Simulation summary

r²SCAN predicts that LaYRu2Ge2Si4 [Amm2] has a mean density of states in a window of roughly ±0.4 eV centred on EF of 0.351 states/eV per atom, a highest Gamma-point phonon wavenumber of the calculated cell of 432.1 cm-1 and an energy of mixing ΔE_mix (reference states: LaRuGeSi2 and YRuGeSi2, both in space group I4mm) of 3.583 meV atom⁻¹.
r2SCAN+D3(BJ)-ATM predicts that W3Ta2HfC6 [P4/mmm] (at the lattice parameters of HfTa2Nb3C6) has a mean density of states in a window of roughly ±0.4 eV centred on EF of 0.397 states/eV per atom.
mBEEF gives AuV [P4/mmm] a mean density of states in a window of roughly ±0.4 eV centred on EF of 1.089 states/eV per atom.
HSEsol predicts that CuCoWTi [Pmmm] has a mean density of states in a window of roughly ±0.4 eV centred on EF of 0.595 states/eV per atom and a highest Gamma-point phonon wavenumber of the calculated cell of 355.0 cm-1.
r2SCAN+SOC predicts that ordered Ta2.5Nb0.5CN2 [Amm2] has a mean density of states in a window of roughly ±0.4 eV centred on EF of 0.230 states/eV per atom.
r²SCAN predicts that Co5Si [Amm2] has a mean density of states in a window of roughly ±0.4 eV centred on EF of 0.910 states/eV per atom, a spin polarization ratio near the Fermi energy of -69.78 % and a largest on-site spin moment of 1.793 μB.
LDA predicts that In3Al4P4Bi3 [R3m] has a mean density of states in a window of roughly ±0.4 eV centred on EF of 0.319 states/eV per atom.
optB86b-vdW gives ordered YCo2Si0.5Ge0.5As [Amm2] a mean density of states in a window of roughly ±0.4 eV centred on EF of 0.651 states/eV per atom, a spin polarization ratio near the Fermi energy of 10.63 % and a largest on-site spin moment of 0.588 μB.
r²SCAN gives L12 Ni3Sn [Pm-3m] a mean density of states in a window of roughly ±0.4 eV centred on EF of 0.779 states/eV per atom, an isotropic shear modulus μ (Hill approximation) of 87.29 GPa, a Hill-averaged Young's modulus of 226.6 GPa, a single-crystal elastic constant C11 of 270.6 GPa, a single-crystal elastic constant C12 of 144.6 GPa and a single-crystal elastic constant C44 of 108.6 GPa.
r2SCAN+SOC gives Zr3As4 [I-43d] a mean density of states in a window of roughly ±0.4 eV centred on EF of 0.208 states/eV per atom.
HSE predicts that Sn3Cd3Se2Te4 [C2/m] has a mean density of states in a window of roughly ±0.4 eV centred on EF of 0.102 states/eV per atom.
r²SCAN gives PdPt3V2 [Pmm2] a mean density of states in a window of roughly ±0.4 eV centred on EF of 0.697 states/eV per atom.
BEEF-vdW gives rock-salt VC [Fm-3m] a mean density of states in a window of roughly ±0.4 eV centred on EF of 0.591 states/eV per atom and a highest Gamma-point phonon wavenumber of the calculated cell of 637.0 cm-1.
GGA-PBEsol predicts that CaBa5 [P4/mmm] has a mean density of states in a window of roughly ±0.4 eV centred on EF of 1.467 states/eV per atom.
r²SCAN predicts that Sn3Ge [P-4m2] has a mean density of states in a window of roughly ±0.4 eV centred on EF of 0.073 states/eV per atom, a highest Gamma-point phonon wavenumber of the calculated cell of 213.6 cm-1 and a ΔH_mix from the Fd-3m end members Ge and Sn of 40.08 meV atom⁻¹.
r²SCAN predicts that Rh2OsTa [C2/m] has a mean density of states in a window of roughly ±0.4 eV centred on EF of 0.652 states/eV per atom.